Calculated properties

an isolated pair of neutral Sb and Ir atoms (lowest electronic state found, head-on collision, by centre-of-mass energy) was studied in scalar-relativistic LDA (remark: not checked against measurements), where its minimum internuclear distance at a collision energy of 1000 eV equals 0.755 Å and its minimum internuclear distance at a collision energy of 3000 eV equals 0.557 Å. a free pair of neutral phosphorus and cesium atoms (lowest-lying state found, central collision (b = 0), energy in the centre-of-mass frame) was studied in scalar-relativistic ωB97M-V (remark: not checked against measurements), where its minimum internuclear distance at a collision energy of 1000 eV equals 0.577 Å and its minimum internuclear distance at a collision energy of 3000 eV equals 0.3865 Å. Within scalar-relativistic CCSD(T), a free pair of neutral scandium and krypton atoms (lowest-lying state found, central collision (b = 0), energy in the centre-of-mass frame) (remark: not checked against measurements) is found to have a minimum internuclear distance at a collision energy of 1000 eV of 0.550 Å. an isolated pair of neutral S and Mo atoms (lowest electronic state found, head-on collision, by centre-of-mass energy) was studied in scalar-relativistic MP2 (remark: not checked against measurements), where its minimum internuclear distance at a collision energy of 3 eV equals 1.593 Å, its minimum internuclear distance at a collision energy of 10 eV equals 1.463 Å, its minimum internuclear distance at a collision energy of 30 eV equals 1.275 Å, its minimum internuclear distance at a collision energy of 100 eV equals 1.018 Å, its minimum internuclear distance at a collision energy of 300 eV equals 0.785 Å and its minimum internuclear distance at a collision energy of 1000 eV equals 0.538 Å. Within scalar-relativistic Hartree-Fock, an isolated pair of neutral O and P atoms (lowest electronic state found, head-on collision, by centre-of-mass energy) (remark: not checked against measurements) is found to have a minimum internuclear distance at a collision energy of 1 eV of 1.197 Å, a minimum internuclear distance at a collision energy of 3 eV of 1.154 Å, a minimum internuclear distance at a collision energy of 10 eV of 1.061 Å, a minimum internuclear distance at a collision energy of 30 eV of 0.929 Å, a minimum internuclear distance at a collision energy of 100 eV of 0.742 Å and a minimum internuclear distance at a collision energy of 300 eV of 0.515 Å. a free pair of neutral krypton and bismuth atoms (lowest-lying state found, central collision (b = 0), energy in the centre-of-mass frame) was studied in scalar-relativistic ωB97M-V (remark: not checked against measurements), where its minimum internuclear distance at a collision energy of 300 eV equals 0.985 Å, its minimum internuclear distance at a collision energy of 1000 eV equals 0.727 Å and its minimum internuclear distance at a collision energy of 3000 eV equals 0.526 Å. Within scalar-relativistic r2SCAN, a free pair of neutral zinc and strontium atoms (lowest-lying state found, central collision (b = 0), energy in the centre-of-mass frame) (remark: not checked against measurements) is found to have a minimum internuclear distance at a collision energy of 1 eV of 2.549 Å, a minimum internuclear distance at a collision energy of 3 eV of 2.124 Å, a minimum internuclear distance at a collision energy of 10 eV of 1.686 Å, a minimum internuclear distance at a collision energy of 30 eV of 1.360 Å, a minimum internuclear distance at a collision energy of 100 eV of 1.056 Å and a minimum internuclear distance at a collision energy of 300 eV of 0.817 Å. Within scalar-relativistic MP2, an isolated pair of neutral He and Kr atoms (lowest electronic state found, head-on collision, by centre-of-mass energy) (remark: the same calculation in r2SCAN missed its lab check on noble gases' repulsion below 80 eV) is found to have a minimum internuclear distance at a collision energy of 1 eV of 1.987 Å, a minimum internuclear distance at a collision energy of 3 eV of 1.675 Å, a minimum internuclear distance at a collision energy of 10 eV of 1.308 Å, a minimum internuclear distance at a collision energy of 100 eV of 0.631 Å, a minimum internuclear distance at a collision energy of 300 eV of 0.4199 Å and a minimum internuclear distance at a collision energy of 1000 eV of 0.2413 Å. a free pair of neutral tantalum and gold atoms (lowest-lying state found, central collision (b = 0), energy in the centre-of-mass frame) was studied in scalar-relativistic LDA (remark: not checked against measurements), where its minimum internuclear distance at a collision energy of 1000 eV equals 0.769 Å and its minimum internuclear distance at a collision energy of 3000 eV equals 0.584 Å. Within scalar-relativistic ωB97M-V, a free pair of neutral beryllium and krypton atoms (lowest-lying state found, central collision (b = 0), energy in the centre-of-mass frame) (remark: not checked against measurements) is found to have a minimum internuclear distance at a collision energy of 1 eV of 2.243 Å, a minimum internuclear distance at a collision energy of 3 eV of 1.763 Å, a minimum internuclear distance at a collision energy of 10 eV of 1.375 Å, a minimum internuclear distance at a collision energy of 30 eV of 1.085 Å, a minimum internuclear distance at a collision energy of 100 eV of 0.773 Å and a minimum internuclear distance at a collision energy of 300 eV of 0.532 Å. a free pair of neutral zinc and tin atoms (lowest-lying state found, central collision (b = 0), energy in the centre-of-mass frame) was studied in scalar-relativistic CCSD(T) (remark: not checked against measurements), where its minimum internuclear distance at a collision energy of 1 eV equals 2.055 Å, its minimum internuclear distance at a collision energy of 3 eV equals 1.883 Å, its minimum internuclear distance at a collision energy of 10 eV equals 1.632 Å, its minimum internuclear distance at a collision energy of 30 eV equals 1.380 Å, its minimum internuclear distance at a collision energy of 100 eV equals 1.112 Å and its minimum internuclear distance at a collision energy of 300 eV equals 0.879 Å. Within scalar-relativistic r2SCAN, an isolated pair of neutral Y and Pb atoms (lowest electronic state found, head-on collision, by centre-of-mass energy) (remark: not checked against measurements; lacks spin-orbit coupling, which matters here) is found to have a minimum internuclear distance at a collision energy of 1 eV of 2.205 Å, a minimum internuclear distance at a collision energy of 3 eV of 2.075 Å, a minimum internuclear distance at a collision energy of 10 eV of 1.845 Å, a minimum internuclear distance at a collision energy of 30 eV of 1.579 Å and a minimum internuclear distance at a collision energy of 100 eV of 1.261 Å. a free pair of neutral sulfur and copper atoms (lowest-lying state found, central collision (b = 0), energy in the centre-of-mass frame) was studied in scalar-relativistic MP2 (remark: not checked against measurements), where its minimum internuclear distance at a collision energy of 1 eV equals 1.542 Å, its minimum internuclear distance at a collision energy of 3 eV equals 1.475 Å, its minimum internuclear distance at a collision energy of 10 eV equals 1.332 Å, its minimum internuclear distance at a collision energy of 30 eV equals 1.134 Å, its minimum internuclear distance at a collision energy of 100 eV equals 0.886 Å and its minimum internuclear distance at a collision energy of 300 eV equals 0.687 Å. Within scalar-relativistic r2SCAN, a free pair of neutral chromium and rubidium atoms (lowest-lying state found, central collision (b = 0), energy in the centre-of-mass frame) (remark: not checked against measurements) is found to have a minimum internuclear distance at a collision energy of 1000 eV of 0.570 Å and a minimum internuclear distance at a collision energy of 3000 eV of 0.393 Å. an isolated pair of neutral Kr and W atoms (lowest electronic state found, head-on collision, by centre-of-mass energy) was studied in scalar-relativistic MP2 (remark: not checked against measurements; lacks spin-orbit coupling, which matters here), where its minimum internuclear distance at a collision energy of 1 eV equals 2.387 Å, its minimum internuclear distance at a collision energy of 3 eV equals 2.083 Å, its minimum internuclear distance at a collision energy of 10 eV equals 1.752 Å, its minimum internuclear distance at a collision energy of 30 eV equals 1.483 Å and its minimum internuclear distance at a collision energy of 100 eV equals 1.183 Å. Within scalar-relativistic PBE0, a free pair of neutral selenium and tellurium atoms (lowest-lying state found, central collision (b = 0), energy in the centre-of-mass frame) (remark: not checked against measurements) is found to have a minimum internuclear distance at a collision energy of 1 eV of 1.881 Å, a minimum internuclear distance at a collision energy of 3 eV of 1.815 Å, a minimum internuclear distance at a collision energy of 10 eV of 1.666 Å, a minimum internuclear distance at a collision energy of 30 eV of 1.457 Å, a minimum internuclear distance at a collision energy of 100 eV of 1.172 Å and a minimum internuclear distance at a collision energy of 300 eV of 0.918 Å. a free pair of neutral rubidium and lanthanum atoms (lowest-lying state found, central collision (b = 0), energy in the centre-of-mass frame) was studied in scalar-relativistic CCSD(T) (remark: not checked against measurements), where its minimum internuclear distance at a collision energy of 1 eV equals 2.618 Å, its minimum internuclear distance at a collision energy of 3 eV equals 2.331 Å, its minimum internuclear distance at a collision energy of 10 eV equals 1.983 Å, its minimum internuclear distance at a collision energy of 30 eV equals 1.639 Å, its minimum internuclear distance at a collision energy of 100 eV equals 1.279 Å and its minimum internuclear distance at a collision energy of 300 eV equals 0.971 Å. Within scalar-relativistic ωB97M-V, a free pair of neutral palladium and tungsten atoms (lowest-lying state found, central collision (b = 0), energy in the centre-of-mass frame) (remark: not checked against measurements; lacks spin-orbit coupling, which matters here) is found to have a minimum internuclear distance at a collision energy of 1 eV of 1.908 Å, a minimum internuclear distance at a collision energy of 3 eV of 1.808 Å, a minimum internuclear distance at a collision energy of 10 eV of 1.629 Å, a minimum internuclear distance at a collision energy of 30 eV of 1.420 Å and a minimum internuclear distance at a collision energy of 100 eV of 1.176 Å. Within scalar-relativistic MP2, a free pair of neutral selenium and tungsten atoms (lowest-lying state found, central collision (b = 0), energy in the centre-of-mass frame) (remark: not checked against measurements) is found to have a minimum internuclear distance at a collision energy of 1000 eV of 0.672 Å. Within scalar-relativistic LDA, an isolated pair of neutral Te and Hg atoms (lowest electronic state found, head-on collision, by centre-of-mass energy) (remark: not checked against measurements) is found to have a minimum internuclear distance at a collision energy of 1000 eV of 0.774 Å and a minimum internuclear distance at a collision energy of 3000 eV of 0.570 Å. Within scalar-relativistic Hartree-Fock, a free pair of neutral aluminum and cesium atoms (lowest-lying state found, central collision (b = 0), energy in the centre-of-mass frame) (remark: not checked against measurements) is found to have a minimum internuclear distance at a collision energy of 1 eV of 2.580 Å, a minimum internuclear distance at a collision energy of 3 eV of 2.239 Å, a minimum internuclear distance at a collision energy of 10 eV of 1.831 Å, a minimum internuclear distance at a collision energy of 30 eV of 1.483 Å, a minimum internuclear distance at a collision energy of 100 eV of 1.106 Å and a minimum internuclear distance at a collision energy of 300 eV of 0.809 Å. Within scalar-relativistic PBE0, a free pair of neutral rhenium and gold atoms (lowest-lying state found, central collision (b = 0), energy in the centre-of-mass frame) (remark: not checked against measurements) is found to have a minimum internuclear distance at a collision energy of 1000 eV of 0.777 Å and a minimum internuclear distance at a collision energy of 3000 eV of 0.588 Å. the As + As system (two neutral atoms in free space) (lowest-lying state found, central collision (b = 0), energy in the centre-of-mass frame) was studied in scalar-relativistic Hartree-Fock (remark: not checked against measurements), where its minimum internuclear distance at a collision energy of 1 eV equals 1.809 Å, its minimum internuclear distance at a collision energy of 3 eV equals 1.705 Å, its minimum internuclear distance at a collision energy of 10 eV equals 1.531 Å, its minimum internuclear distance at a collision energy of 30 eV equals 1.314 Å, its minimum internuclear distance at a collision energy of 100 eV equals 1.039 Å and its minimum internuclear distance at a collision energy of 300 eV equals 0.811 Å. a free pair of neutral tellurium and lanthanum atoms (lowest-lying state found, central collision (b = 0), energy in the centre-of-mass frame) was studied in scalar-relativistic CCSD(T) (remark: not checked against measurements), where its minimum internuclear distance at a collision energy of 1 eV equals 2.146 Å, its minimum internuclear distance at a collision energy of 3 eV equals 2.074 Å, its minimum internuclear distance at a collision energy of 100 eV equals 1.330 Å, its minimum internuclear distance at a collision energy of 300 eV equals 1.027 Å, its minimum internuclear distance at a collision energy of 1000 eV equals 0.749 Å and its minimum internuclear distance at a collision energy of 3000 eV equals 0.537 Å.